formula; symmetry; method; result
SrPbSiO₄; P2₁2₁2₁, #19; DFT-r2SCAN; "2p orbital population per O atom (occupied states) 5.1; band center ε_2p − E_VBM of occupied O states -2.16 eV"
In₂Sn₂Bi; P3̄m1, #164; r²SCAN+rVV10; "5s orbital population per In atom (occupied states) 1.4; centre of gravity of the occupied In 5s states with respect to the Fermi energy -4.49 eV; 5p orbital population per In atom (occupied states) 1.7; centre of gravity of the occupied In 5p states with respect to the Fermi energy -3.95 eV; 5s orbital population per Sn atom (occupied states) 1.7; centre of gravity of the occupied Sn 5s states with respect to the Fermi energy -6.44 eV"
Rb₂Li₂P₂Se₆; C2/m, #12; r²SCAN+rVV10; "4p orbital population per Rb atom (occupied states) 6.0; band center ε_4p − E_VBM of occupied Rb states -10.77 eV; 3p orbital population per P atom (occupied states) 3.0; 4p orbital population per Se atom (occupied states) 4.7; band center ε_4p − E_VBM of occupied Se states -2.11 eV"
PdSi₆₄; P4̄3m, #215; DFT-r2SCAN; "4d orbital population per Pd atom (occupied states) 9.4; band center ε_4d − E_VBM of occupied Pd states -3.64 eV; 3p orbital population per Si atom (occupied states) 2.8; band center ε_3p − E_VBM of occupied Si states -3.70 eV"
GeTe; R-3m; r²SCAN+rVV10; "4s orbital population per Ge atom (occupied states) 1.7; centre of gravity of the occupied Ge 4s states with respect to the Fermi energy -8.58 eV; 4p orbital population per Ge atom (occupied states) 2.4; 5s orbital population per Te atom (occupied states) 1.8; centre of gravity of the occupied Te 5s states with respect to the Fermi energy -12.02 eV; 5p orbital population per Te atom (occupied states) 4.1"
Mg4PdGa; C2/c; DFT-r2SCAN; "4d orbital population per Pd atom (occupied states) 9.7; centre of gravity of the occupied Pd 4d states with respect to the Fermi energy -3.46 eV; 4s orbital population per Ga atom (occupied states) 1.7; centre of gravity of the occupied Ga 4s states with respect to the Fermi energy -6.20 eV; 4p orbital population per Ga atom (occupied states) 3.6; centre of gravity of the occupied Ga 4p states with respect to the Fermi energy -2.27 eV"
Ni₅GaAl₂; Cmmm, #65; DFT-r2SCAN; "3d orbital population per Ni atom (occupied states) 8.9; centre of gravity of the occupied Ni 3d states with respect to the Fermi energy -2.25 eV; 4s orbital population per Ga atom (occupied states) 1.1; centre of gravity of the occupied Ga 4s states with respect to the Fermi energy -7.94 eV; 4p orbital population per Ga atom (occupied states) 2.6; centre of gravity of the occupied Ga 4p states with respect to the Fermi energy -4.60 eV"
Li₈CdGa₂; R3̄m, #166; DFT-r2SCAN; "4d orbital population per Cd atom (occupied states) 10; centre of gravity of the occupied Cd 4d states with respect to the Fermi energy -9.02 eV; 4s orbital population per Ga atom (occupied states) 1.4; centre of gravity of the occupied Ga 4s states with respect to the Fermi energy -5.93 eV; 4p orbital population per Ga atom (occupied states) 3.0; centre of gravity of the occupied Ga 4p states with respect to the Fermi energy -1.58 eV"